Relaxed structures from a DFT study of the L10 TiAl(101) / 7.2 F atoms per nm² / L10 TiAl(101) junction

They can include metastable forms and reference structures, such as a clean host or a free molecule. Learned potentials proposed many of the starting structures, and made any amorphous part.

One of the parted halves (27 Al, 5 F and 31 Ti atoms), relaxed in r2SCAN with the first 20 atoms held:
63
Lattice="7.4861 0 0 -3.0761 9.2798 0 0 0 37" pbc="T T F"
Ti 5.833 0.202 27.576
Al 1.033 1.13 27.576
Ti 3.72 2.058 27.576
Al 6.407 2.986 27.576
Ti 1.608 3.914 27.576
Al 4.295 4.842 27.576
Ti -0.505 5.77 27.576
Al 2.182 6.698 27.576
Ti 4.869 7.626 27.576
Al 0.07 8.554 27.576
Ti 2.664 0.856 29.888
Al 5.351 1.784 29.888
Ti 0.552 2.712 29.888
Al 3.238 3.64 29.888
Ti 5.925 4.568 29.888
Al 1.126 5.496 29.888
Ti 3.813 6.424 29.888
Al -0.986 7.352 29.888
Ti 1.7 8.28 29.888
Al 4.387 9.208 29.888
F -0.253 8.198 17.037
F 5.187 1.723 17.143
F 3.169 3.656 17.097
F 0.914 5.283 17.107
F 0.808 0.864 17.234
Ti 6.706 1.277 18.248
Ti 4.684 3.244 18.347
Ti -0.153 4.116 18.324
Ti 2.586 5.051 18.355
Ti 0.531 7.007 18.374
Ti -1.635 8.625 18.423
Al 5.208 5.905 18.468
Al 3.2 7.723 18.476
Al 6.306 2.855 20.55
Ti 5.737 0.083 20.641
Al 0.919 1.025 20.613
Ti 1.482 3.793 20.6
Al 4.17 4.723 20.64
Ti -0.591 5.597 20.586
Al -0.024 8.443 20.638
Ti 3.614 1.946 20.671
Al 2.091 6.586 20.676
Ti 4.776 7.503 20.756
Ti 2.562 0.732 22.94
Al 5.241 1.671 22.939
Ti 0.426 2.586 22.925
Ti 5.794 4.433 22.929
Al 3.115 3.513 22.954
Al 1.017 5.377 22.958
Ti 3.711 6.308 22.986
Al -1.063 7.22 22.97
Ti 1.623 8.181 22.975
Al 4.286 9.104 22.966
Al 4.194 0.482 25.262
Ti 6.876 1.4 25.256
Al 2.079 2.329 25.256
Ti 4.773 3.264 25.27
Al -0.028 4.184 25.252
Ti 2.663 5.114 25.277
Al 5.357 6.036 25.267
Ti 0.561 6.976 25.275
Al 3.239 7.898 25.276
Ti -1.561 8.826 25.271

One of the parted halves (27 Al, 4 F and 31 Ti atoms), relaxed in r2SCAN with the first 20 atoms held:
62
Lattice="7.4861 0 0 -3.0761 9.2798 0 0 0 37" pbc="T T F"
Ti 5.833 0.202 27.576
Al 1.033 1.13 27.576
Ti 3.72 2.058 27.576
Al 6.407 2.986 27.576
Ti 1.608 3.914 27.576
Al 4.295 4.842 27.576
Ti -0.505 5.77 27.576
Al 2.182 6.698 27.576
Ti 4.869 7.626 27.576
Al 0.07 8.554 27.576
Ti 2.664 0.856 29.888
Al 5.351 1.784 29.888
Ti 0.552 2.712 29.888
Al 3.238 3.64 29.888
Ti 5.925 4.568 29.888
Al 1.126 5.496 29.888
Ti 3.813 6.424 29.888
Al -0.986 7.352 29.888
Ti 1.7 8.28 29.888
Al 4.387 9.208 29.888
F -0.265 8.3 17.04
F 0.232 2.492 17.095
F 1.044 5.329 17.099
F 5.127 1.824 17.156
Ti 6.719 1.293 18.323
Ti -0.115 4.034 18.263
Ti 4.73 3.24 18.398
Ti 2.555 5.187 18.421
Al 5.214 5.894 18.395
Ti 0.521 7.016 18.385
Al 3.235 7.807 18.426
Ti -1.588 8.674 18.423
Al 0.911 1.028 20.574
Al 6.327 2.863 20.552
Ti 1.495 3.809 20.584
Ti -0.595 5.599 20.564
Ti 5.714 0.095 20.7
Ti 3.613 1.961 20.658
Al 4.171 4.737 20.651
Al 2.082 6.613 20.688
Ti 4.769 7.494 20.72
Al -0.031 8.44 20.668
Ti 2.562 0.742 22.937
Ti 0.426 2.578 22.919
Ti 5.797 4.437 22.919
Al 5.233 1.678 22.953
Al 3.113 3.523 22.952
Al 1.016 5.375 22.952
Ti 3.715 6.313 22.986
Al -1.066 7.221 22.96
Ti 1.619 8.182 22.996
Al 4.292 9.099 22.964
Al -0.026 4.183 25.248
Al 4.192 0.486 25.267
Ti 6.878 1.4 25.258
Al 2.079 2.333 25.254
Ti 4.774 3.27 25.271
Ti 2.666 5.12 25.279
Al 5.359 6.037 25.264
Ti 0.561 6.977 25.278
Al 3.243 7.901 25.278
Ti -1.557 8.828 25.267

One of the parted halves (26 Al, 1 F and 23 Ti atoms), relaxed in r2SCAN with the first 20 atoms held:
50
Lattice="7.4861 0 0 -3.0761 9.2798 0 0 0 37" pbc="T T F"
Ti 4.132 0.443 6.5
Al 6.819 1.371 6.5
Ti 2.02 2.299 6.5
Al 4.707 3.227 6.5
Ti -0.093 4.155 6.5
Al 2.594 5.083 6.5
Ti 5.281 6.011 6.5
Al 0.482 6.939 6.5
Ti 3.169 7.867 6.5
Al -1.631 8.795 6.5
Al 5.763 0.169 8.812
Ti 0.964 1.097 8.812
Al 3.65 2.025 8.812
Ti 6.337 2.953 8.812
Al 1.538 3.881 8.812
Ti 4.225 4.809 8.812
Al -0.574 5.737 8.812
Ti 2.112 6.665 8.812
Al 4.799 7.593 8.812
Ti 0 8.521 8.812
Al 2.585 0.829 11.1
Ti 5.293 1.777 11.147
Al 0.477 2.683 11.133
Ti 3.167 3.593 11.092
Al 5.867 4.543 11.149
Al 3.754 6.39 11.137
Ti -1.039 7.336 11.097
Al 1.647 8.234 11.114
Ti 4.301 9.163 11.098
Ti 1.068 5.458 11.152
Ti 4.203 0.541 13.337
Al 6.897 1.462 13.423
Ti 2.135 2.435 13.409
Al 2.723 5.205 13.436
Al 0.613 7.028 13.423
Al -1.556 8.922 13.406
Al 4.801 3.345 13.494
Ti -0.005 4.203 13.52
Ti -2.026 6.153 13.473
Ti 3.252 7.979 13.457
Ti 1.003 1.26 15.619
Ti 0.123 8.646 15.585
Al 5.82 0.298 15.737
Al 1.768 4.054 15.688
Ti 4.42 4.987 15.702
Al 3.683 2.086 15.754
Al -0.41 5.852 15.794
Al -2.537 7.828 15.756
Al 2.204 6.75 15.867
F -1.554 4.982 16.979

One of the parted halves (28 Al, 4 F and 31 Ti atoms), relaxed in r2SCAN with the first 20 atoms held:
63
Lattice="7.4861 0 0 -3.0761 9.2798 0 0 0 37" pbc="T T F"
Ti 5.833 0.202 27.576
Al 1.033 1.13 27.576
Ti 3.72 2.058 27.576
Al 6.407 2.986 27.576
Ti 1.608 3.914 27.576
Al 4.295 4.842 27.576
Ti -0.505 5.77 27.576
Al 2.182 6.698 27.576
Ti 4.869 7.626 27.576
Al 0.07 8.554 27.576
Ti 2.664 0.856 29.888
Al 5.351 1.784 29.888
Ti 0.552 2.712 29.888
Al 3.238 3.64 29.888
Ti 5.925 4.568 29.888
Al 1.126 5.496 29.888
Ti 3.813 6.424 29.888
Al -0.986 7.352 29.888
Ti 1.7 8.28 29.888
Al 4.387 9.208 29.888
F 1.815 1.841 16.987
F 0.687 4.069 16.953
F 4.123 0.431 17.121
F 2.204 6.404 17.07
Ti 0.376 2.553 18.221
Ti 2.436 0.628 18.349
Ti 5.149 1.655 18.32
Al 5.657 4.395 18.413
Ti 0.968 5.351 18.388
Ti 3.661 6.306 18.436
Ti 1.547 8.043 18.395
Al -1.144 7.186 18.472
Al 4.226 9.062 18.483
Ti 5.649 0.09 20.635
Al 0.892 1.013 20.607
Ti 3.589 1.866 20.627
Al 6.276 2.844 20.601
Ti 1.505 3.755 20.583
Al 2.057 6.536 20.643
Al 4.156 4.673 20.652
Ti -0.63 5.602 20.656
Al -0.072 8.389 20.655
Ti 4.72 7.507 20.752
Al 5.239 1.671 22.948
Ti 0.432 2.592 22.939
Al 3.127 3.509 22.927
Al 1.029 5.365 22.947
Ti 2.533 0.718 22.95
Ti 5.827 4.442 22.965
Ti 3.694 6.286 23.006
Al -1.093 7.22 22.967
Ti 1.577 8.146 22.961
Al 4.258 9.099 22.965
Al 4.192 0.472 25.261
Ti 6.883 1.405 25.265
Al 2.079 2.325 25.257
Ti 4.768 3.26 25.265
Al -0.028 4.178 25.264
Ti 2.662 5.108 25.269
Al 5.348 6.034 25.277
Ti 0.549 6.964 25.265
Al 3.228 7.897 25.273
Ti -1.568 8.823 25.273

One of the parted halves (27 Al and 23 Ti atoms), relaxed in r2SCAN with the first 20 atoms held:
50
Lattice="7.4861 0 0 -3.0761 9.2798 0 0 0 37" pbc="T T F"
Ti 4.132 0.443 6.5
Al 6.819 1.371 6.5
Ti 2.02 2.299 6.5
Al 4.707 3.227 6.5
Ti -0.093 4.155 6.5
Al 2.594 5.083 6.5
Ti 5.281 6.011 6.5
Al 0.482 6.939 6.5
Ti 3.169 7.867 6.5
Al -1.631 8.795 6.5
Al 5.763 0.169 8.812
Ti 0.964 1.097 8.812
Al 3.65 2.025 8.812
Ti 6.337 2.953 8.812
Al 1.538 3.881 8.812
Ti 4.225 4.809 8.812
Al -0.574 5.737 8.812
Ti 2.112 6.665 8.812
Al 4.799 7.593 8.812
Ti 0 8.521 8.812
Al 2.593 0.835 11.109
Al 0.489 2.679 11.13
Ti 3.168 3.607 11.082
Al 5.865 4.549 11.123
Al 3.744 6.399 11.134
Ti -1.036 7.346 11.106
Al 1.652 8.243 11.128
Ti 4.308 9.159 11.111
Ti 5.304 1.78 11.16
Ti 1.063 5.465 11.156
Ti 4.211 0.536 13.368
Al 6.908 1.471 13.443
Ti 2.164 2.453 13.416
Al 4.808 3.341 13.449
Ti -0.025 4.212 13.44
Al 2.687 5.205 13.433
Ti 5.424 6.162 13.398
Al -1.539 8.915 13.432
Al 0.591 7.027 13.453
Ti 3.25 7.976 13.507
Ti 1.025 1.216 15.636
Ti 4.342 4.955 15.594
Ti 0.15 8.665 15.636
Al 1.681 3.995 15.727
Al -0.501 5.854 15.749
Al 5.854 0.309 15.814
Al 3.725 2.132 15.815
Al -2.53 7.748 15.808
Al 6.393 3.067 15.873
Al 2.16 6.708 15.864

One of the parted halves (27 Al, 5 F and 31 Ti atoms), relaxed in r2SCAN with the first 20 atoms held:
63
Lattice="7.4861 0 0 -3.0761 9.2798 0 0 0 37" pbc="T T F"
Ti 5.833 0.202 27.576
Al 1.033 1.13 27.576
Ti 3.72 2.058 27.576
Al 6.407 2.986 27.576
Ti 1.608 3.914 27.576
Al 4.295 4.842 27.576
Ti -0.505 5.77 27.576
Al 2.182 6.698 27.576
Ti 4.869 7.626 27.576
Al 0.07 8.554 27.576
Ti 2.664 0.856 29.888
Al 5.351 1.784 29.888
Ti 0.552 2.712 29.888
Al 3.238 3.64 29.888
Ti 5.925 4.568 29.888
Al 1.126 5.496 29.888
Ti 3.813 6.424 29.888
Al -0.986 7.352 29.888
Ti 1.7 8.28 29.888
Al 4.387 9.208 29.888
F 1.325 4.385 16.914
F 0.976 0.994 17.184
F 3.528 2.014 17.196
F 6.266 2.588 17.215
F -0.153 8.511 17.193
Ti -0.178 4.111 18.188
Ti 2.445 5.12 18.321
Ti 2.534 0.791 18.422
Al 5.155 5.806 18.391
Al 3.114 7.745 18.441
Ti 7.035 1.185 18.47
Ti 4.573 3.044 18.47
Ti 0.343 7.182 18.476
Ti 1.479 3.716 20.49
Ti 5.669 0.087 20.617
Al 6.319 2.86 20.589
Al 4.134 4.746 20.63
Ti -0.606 5.582 20.555
Ti 4.783 7.521 20.589
Al 0.949 0.992 20.69
Al 2.063 6.584 20.665
Al -0.047 8.477 20.705
Ti 3.65 1.989 20.8
Ti 0.45 2.615 22.94
Ti 5.783 4.427 22.917
Al 1.019 5.386 22.926
Al -1.082 7.221 22.936
Al 4.292 9.093 22.939
Ti 2.547 0.726 22.994
Al 5.271 1.658 22.982
Al 3.103 3.552 22.975
Ti 3.727 6.337 22.965
Ti 1.622 8.185 22.993
Al -0.031 4.194 25.248
Al 4.2 0.483 25.279
Ti 6.89 1.399 25.258
Al 2.081 2.336 25.271
Ti 4.776 3.265 25.276
Ti 2.651 5.118 25.259
Al 5.354 6.035 25.256
Ti 0.558 6.987 25.274
Al 3.242 7.897 25.271
Ti -1.562 8.816 25.272

One of the parted halves (27 Al, 1 F and 23 Ti atoms), relaxed in r2SCAN with the first 20 atoms held:
51
Lattice="7.4861 0 0 -3.0761 9.2798 0 0 0 37" pbc="T T F"
Ti 4.132 0.443 6.5
Al 6.819 1.371 6.5
Ti 2.02 2.299 6.5
Al 4.707 3.227 6.5
Ti -0.093 4.155 6.5
Al 2.594 5.083 6.5
Ti 5.281 6.011 6.5
Al 0.482 6.939 6.5
Ti 3.169 7.867 6.5
Al -1.631 8.795 6.5
Al 5.763 0.169 8.812
Ti 0.964 1.097 8.812
Al 3.65 2.025 8.812
Ti 6.337 2.953 8.812
Al 1.538 3.881 8.812
Ti 4.225 4.809 8.812
Al -0.574 5.737 8.812
Ti 2.112 6.665 8.812
Al 4.799 7.593 8.812
Ti 0 8.521 8.812
Al 2.593 0.833 11.126
Al 0.491 2.675 11.135
Ti 3.165 3.603 11.079
Al 5.866 4.542 11.111
Al 3.741 6.395 11.122
Ti -1.043 7.347 11.101
Al 1.643 8.247 11.131
Ti 4.307 9.154 11.11
Ti 5.306 1.771 11.158
Ti 1.059 5.468 11.157
Ti 4.208 0.536 13.412
Al 4.815 3.349 13.407
Ti -0.029 4.208 13.439
Al 2.679 5.198 13.427
Ti 5.42 6.151 13.367
Al 6.908 1.458 13.45
Ti 2.165 2.449 13.457
Al 0.582 7.028 13.453
Ti 3.247 7.958 13.473
Al -1.541 8.905 13.466
Ti 4.337 4.934 15.57
Ti 1.006 1.205 15.694
Al 3.797 2.204 15.734
Al 1.675 4.017 15.727
Al -0.502 5.872 15.725
Ti 0.175 8.651 15.689
Al 5.885 0.279 15.8
Al 4.931 7.689 15.75
Al 6.425 3.064 15.885
Al 2.176 6.717 15.857
F 2.657 0.951 16.913

One of the parted halves (27 Al, 4 F and 31 Ti atoms), relaxed in r2SCAN with the first 20 atoms held:
62
Lattice="7.4861 0 0 -3.0761 9.2798 0 0 0 37" pbc="T T F"
Ti 5.833 0.202 27.576
Al 1.033 1.13 27.576
Ti 3.72 2.058 27.576
Al 6.407 2.986 27.576
Ti 1.608 3.914 27.576
Al 4.295 4.842 27.576
Ti -0.505 5.77 27.576
Al 2.182 6.698 27.576
Ti 4.869 7.626 27.576
Al 0.07 8.554 27.576
Ti 2.664 0.856 29.888
Al 5.351 1.784 29.888
Ti 0.552 2.712 29.888
Al 3.238 3.64 29.888
Ti 5.925 4.568 29.888
Al 1.126 5.496 29.888
Ti 3.813 6.424 29.888
Al -0.986 7.352 29.888
Ti 1.7 8.28 29.888
Al 4.387 9.208 29.888
F 0.943 5.393 17.149
F 3.465 2.122 17.153
F 6.275 2.538 17.184
F -0.332 8.674 17.381
Ti -0.214 4.086 18.215
Ti 0.373 7.109 18.343
Ti 2.517 5.182 18.404
Al 5.156 5.813 18.413
Al 3.131 7.787 18.425
Ti 2.445 1.065 18.467
Ti 7 1.228 18.517
Ti 4.601 3.084 18.483
Ti 1.497 3.634 20.388
Ti -0.594 5.608 20.535
Ti 5.663 0.116 20.602
Al 6.318 2.875 20.603
Al 2.058 6.6 20.645
Ti 4.758 7.536 20.595
Al 0.937 0.976 20.731
Al 4.141 4.745 20.655
Al -0.046 8.459 20.685
Ti 3.638 1.973 20.804
Ti 0.455 2.619 22.938
Ti 5.786 4.439 22.924
Al 1.022 5.384 22.91
Al -1.079 7.22 22.921
Ti 2.55 0.72 23.01
Al 5.273 1.665 22.989
Al 3.106 3.557 22.971
Ti 3.732 6.35 22.978
Ti 1.623 8.176 22.961
Al 4.29 9.099 22.951
Al -0.031 4.195 25.247
Al 4.207 0.479 25.279
Ti 6.895 1.405 25.266
Al 2.082 2.336 25.272
Ti 4.778 3.265 25.282
Ti 2.65 5.119 25.254
Al 5.353 6.034 25.26
Ti 0.555 6.984 25.267
Al 3.235 7.902 25.271
Ti -1.562 8.81 25.267

One of the parted halves (29 Al, 5 F and 29 Ti atoms), relaxed in r2SCAN with the first 20 atoms held:
63
Lattice="7.4861 0 0 -3.0761 9.2798 0 0 0 37" pbc="T T F"
Ti 4.132 0.443 6.5
Al 6.819 1.371 6.5
Ti 2.02 2.299 6.5
Al 4.707 3.227 6.5
Ti -0.093 4.155 6.5
Al 2.594 5.083 6.5
Ti 5.281 6.011 6.5
Al 0.482 6.939 6.5
Ti 3.169 7.867 6.5
Al -1.631 8.795 6.5
Al 5.763 0.169 8.812
Ti 0.964 1.097 8.812
Al 3.65 2.025 8.812
Ti 6.337 2.953 8.812
Al 1.538 3.881 8.812
Ti 4.225 4.809 8.812
Al -0.574 5.737 8.812
Ti 2.112 6.665 8.812
Al 4.799 7.593 8.812
Ti 0 8.521 8.812
Al 2.586 0.837 11.108
Ti 5.303 1.772 11.148
Al 0.488 2.675 11.143
Ti 3.172 3.605 11.092
Al 5.865 4.543 11.132
Al 3.746 6.389 11.136
Ti -1.039 7.344 11.092
Al 1.641 8.242 11.116
Ti 4.297 9.155 11.097
Ti 1.055 5.451 11.164
Ti 4.198 0.543 13.371
Al 6.898 1.455 13.421
Al 4.796 3.332 13.43
Al 2.69 5.191 13.431
Ti -2.034 6.171 13.408
Al 0.599 7.026 13.411
Al -1.547 8.927 13.377
Ti 2.177 2.461 13.471
Ti -0.036 4.182 13.514
Ti 3.254 7.993 13.487
Ti 0.128 8.659 15.628
Ti 0.969 1.212 15.7
Ti 4.366 4.867 15.711
Al -0.449 5.926 15.711
Al -2.52 7.717 15.66
Al 5.817 0.25 15.795
Al 3.672 2.095 15.798
Al 6.344 2.939 15.773
Al 1.696 3.951 15.783
Al 2.211 6.758 15.765
Ti -0.072 4.295 17.797
Al -2.036 6.177 17.9
Al 3.447 7.902 17.949
Ti -1.42 8.98 17.935
Ti 2.744 5.218 17.975
Ti 0.655 7.15 18.024
Ti 4.855 3.366 18.08
Ti -0.43 1.516 18.199
F 5.284 1.705 19.043
F 1.021 5.342 19.114
F 0.129 8.637 19.164
F 1.096 1.175 19.262
F 3.432 3.934 19.316

One of the parted halves (25 Al and 25 Ti atoms), relaxed in r2SCAN with the first 20 atoms held:
50
Lattice="7.4861 0 0 -3.0761 9.2798 0 0 0 37" pbc="T T F"
Ti 5.833 0.202 27.576
Al 1.033 1.13 27.576
Ti 3.72 2.058 27.576
Al 6.407 2.986 27.576
Ti 1.608 3.914 27.576
Al 4.295 4.842 27.576
Ti -0.505 5.77 27.576
Al 2.182 6.698 27.576
Ti 4.869 7.626 27.576
Al 0.07 8.554 27.576
Ti 2.664 0.856 29.888
Al 5.351 1.784 29.888
Ti 0.552 2.712 29.888
Al 3.238 3.64 29.888
Ti 5.925 4.568 29.888
Al 1.126 5.496 29.888
Ti 3.813 6.424 29.888
Al -0.986 7.352 29.888
Ti 1.7 8.28 29.888
Al 4.387 9.208 29.888
Al 0.89 0.97 20.59
Al 6.264 2.826 20.59
Al 4.152 4.681 20.59
Al 2.039 6.538 20.589
Al -0.074 8.394 20.591
Ti 5.701 0.055 20.713
Ti 3.589 1.911 20.713
Ti 1.477 3.767 20.713
Ti -0.636 5.624 20.714
Ti 4.737 7.479 20.713
Al 5.239 1.658 22.946
Al 3.126 3.514 22.946
Al 1.014 5.37 22.946
Al -1.099 7.227 22.946
Al 4.275 9.083 22.946
Ti 2.549 0.727 22.963
Ti 0.436 2.582 22.963
Ti 5.81 4.438 22.962
Ti 3.697 6.294 22.962
Ti 1.584 8.15 22.962
Al 4.192 0.465 25.267
Ti 6.878 1.393 25.264
Al 2.079 2.321 25.267
Ti 4.765 3.248 25.263
Al -0.034 4.177 25.267
Ti 2.653 5.105 25.263
Al 5.34 6.033 25.267
Ti 0.541 6.961 25.263
Al 3.228 7.889 25.267
Ti -1.572 8.817 25.263

One of the parted halves (27 Al and 23 Ti atoms, net moment 9.8 μB), relaxed in r2SCAN with the first 20 atoms held:
50
Lattice="7.4861 0 0 -3.0761 9.2798 0 0 0 37" pbc="T T F"
Ti 4.132 0.443 6.5
Al 6.819 1.371 6.5
Ti 2.02 2.299 6.5
Al 4.707 3.227 6.5
Ti -0.093 4.155 6.5
Al 2.594 5.083 6.5
Ti 5.281 6.011 6.5
Al 0.482 6.939 6.5
Ti 3.169 7.867 6.5
Al -1.631 8.795 6.5
Al 5.763 0.169 8.812
Ti 0.964 1.097 8.812
Al 3.65 2.025 8.812
Ti 6.337 2.953 8.812
Al 1.538 3.881 8.812
Ti 4.225 4.809 8.812
Al -0.574 5.737 8.812
Ti 2.112 6.665 8.812
Al 4.799 7.593 8.812
Ti 0 8.521 8.812
Al 2.597 0.838 11.111
Al 0.499 2.679 11.134
Ti 3.179 3.618 11.088
Al 5.87 4.551 11.117
Al 3.744 6.401 11.132
Ti -1.039 7.352 11.099
Al 1.647 8.249 11.131
Ti 4.308 9.153 11.118
Ti 5.314 1.783 11.157
Ti 1.063 5.467 11.159
Ti 4.233 0.571 13.397
Ti 2.195 2.46 13.432
Al 4.844 3.366 13.447
Al 2.7 5.23 13.438
Ti 5.428 6.17 13.386
Al 0.608 7.05 13.45
Al -1.522 8.929 13.433
Al 6.928 1.494 13.452
Ti 0 4.242 13.454
Ti 3.268 7.995 13.506
Ti 1.081 1.256 15.63
Ti 4.389 5.002 15.575
Ti 0.212 8.736 15.621
Al -0.465 5.92 15.75
Al 5.913 0.351 15.834
Al 3.813 2.217 15.805
Al 1.714 4.03 15.76
Al -2.494 7.772 15.793
Al 6.454 3.108 15.876
Al 2.18 6.74 15.851

One of the parted halves (27 Al, 5 F and 31 Ti atoms, net moment 6.8 μB), relaxed in r2SCAN with the first 20 atoms held:
63
Lattice="7.4861 0 0 -3.0761 9.2798 0 0 0 37" pbc="T T F"
Ti 5.833 0.202 27.576
Al 1.033 1.13 27.576
Ti 3.72 2.058 27.576
Al 6.407 2.986 27.576
Ti 1.608 3.914 27.576
Al 4.295 4.842 27.576
Ti -0.505 5.77 27.576
Al 2.182 6.698 27.576
Ti 4.869 7.626 27.576
Al 0.07 8.554 27.576
Ti 2.664 0.856 29.888
Al 5.351 1.784 29.888
Ti 0.552 2.712 29.888
Al 3.238 3.64 29.888
Ti 5.925 4.568 29.888
Al 1.126 5.496 29.888
Ti 3.813 6.424 29.888
Al -0.986 7.352 29.888
Ti 1.7 8.28 29.888
Al 4.387 9.208 29.888
F 1.352 4.26 16.896
F 0.967 0.99 17.161
F 3.56 1.951 17.164
F 6.262 2.527 17.17
F -0.192 8.458 17.171
Ti -0.213 4.09 18.158
Ti 2.429 5.054 18.293
Ti 2.536 0.756 18.385
Ti 7.007 1.125 18.44
Ti 4.591 3.008 18.434
Al 5.137 5.812 18.374
Ti 0.343 7.131 18.449
Al 3.107 7.693 18.4
Ti 1.492 3.717 20.509
Ti -0.613 5.576 20.54
Ti 5.648 0.072 20.566
Al 6.326 2.848 20.583
Al 4.155 4.725 20.622
Al 2.06 6.578 20.642
Ti 4.778 7.506 20.582
Al 0.939 0.984 20.689
Al -0.055 8.448 20.696
Ti 3.616 1.952 20.771
Ti 5.8 4.426 22.921
Al 1.023 5.38 22.916
Ti 3.726 6.336 22.938
Al -1.084 7.218 22.924
Al 4.289 9.092 22.926
Ti 2.554 0.725 22.992
Al 5.272 1.655 22.965
Ti 0.462 2.616 22.95
Al 3.112 3.55 22.966
Ti 1.624 8.177 22.986
Ti 6.893 1.404 25.248
Ti 2.658 5.127 25.247
Al 4.209 0.487 25.277
Al 2.094 2.341 25.274
Ti 4.778 3.268 25.268
Al -0.027 4.202 25.251
Al 5.352 6.036 25.253
Ti 0.56 6.985 25.258
Al 3.246 7.897 25.268
Ti -1.557 8.82 25.271
